Computed values

Formula, Space group, System, Theory, Remark, Energy relative to the I212121 ordering [meV atom⁻¹]
AgGaSSe, Pc, P1 order with 50% unlike pairs, AM05, doubtful: it includes the strain energy of another functional's geometry, 3.869
ordered CdS0.5Se0.5, P-4m2, "P-4m2 ordered phase, 67% dissimilar pairs", DFT (PBEsol), -, 1.903
ordered Sn0.125Si0.375Ge0.5, I-42m, -, DFT (r2SCAN), -, 0.690
S1 Se1 Sn1, Pc, -, DFT (r2SCAN), -, 1.357
Ag1 In1 S1 Te1, Cc, "P1 ordered phase, 67% dissimilar pairs", MACE-MPA-0+D3(BJ) (machine-learned potential), -, -10.52
GeSSe, P1, -, HSE03, doubtful: it includes the strain energy of another functional's geometry, 0.097
ordered Si0.5Ge0.5, Pmma, -, Tersoff (force field), -, 0.572
Cu1 Ga1 S1 Se1, Pmm2, -, DFT (PBE), -, 9.967